Computed values

| crystal | space group | measured | functional | bulk modulus [GPa] |
|---|---|---|---|---|
| Ti₃Pd₂Cu | Cmmm | - | DFT (r2SCAN) | 152 |
| BiCrSe₃ | P2₁/m | - | r2SCAN+rVV10 | 36 |
| Ca₂Ni₂In | Immm | - | DFT (r2SCAN) | 63 |
| Sr₂Ca₃Ga₅Si₅ | P6̄m2 | - | DFT (r2SCAN) | 60 |
| c-hafnium(IV) oxide | - | HfO2 (PbCl2 type, Pnma): bulk modulus 340 GPa | DFT (r2SCAN) | 271 |
| Ta₂NbMo | Fm3̄m | - | DFT (r2SCAN) | 213 |
| NiSn(PO₄)₂ | P2₁/m | - | r2SCAN+U | 60 |
| C₃₀H₁₈O₆ | P1̄ | - | r2SCAN+rVV10 | 12 |